DFT results

GeSiO₄ [C222₁], +1% axial strain in the [001] direction by PBEsol -> directionally averaged hole effective mass (harmonic mean) 2.569 m_e, strain energy per atom 0.076 meV/atom, stress along the uniaxial loading direction (positive for tension) 0.415 GPa
lead monoselenide, two-dimensional structure, uniaxially strained in-plane by -1%, normal to a shortest lattice vector by PBEsol -> directionally averaged hole effective mass (harmonic mean) 0.113 m_e, strain energy per atom 0.524 meV/atom, uniaxial stress (tension positive) -0.349 N/m
HfCu₂MgTe₄ [I4̄] by PBE -> CBM effective mass 0.52 m_e
NiPdGe₂ [P2₁/m], -0.75% axial strain in the [010] direction by LAK -> calculated band-gap energy 0.00 eV